Calculated properties

* tetragonal Sc4BiSb3S4 (I4mm, tetragonal): HSE06 hybrid DFT computed band gap 0.00 eV